Simulation summary

| crystal | space group | system | theory | remark | defect formation energy at the valence band maximum (q = +2) [eV] | defect formation energy at the valence band maximum (q = +1) [eV] |
|---|---|---|---|---|---|---|
| rhombohedral CsTmS2 | R-3m | thulium antisite on the cesium site, at the chemical potential limit most favorable to the defect | r2SCAN+rVV10 with HSE06 band edges | further charges may be stable | -2.10 | 0.12 |